Hf-Mo-Co compound Hf5MoCo4 in P4/mmm, applied [100]–[001] shear of +1.5% | CHGNet 0.3.0 (machine-learned potential) | energy relative to the unstrained cell 0.153 meV/atom | shear stress 0.189 GPa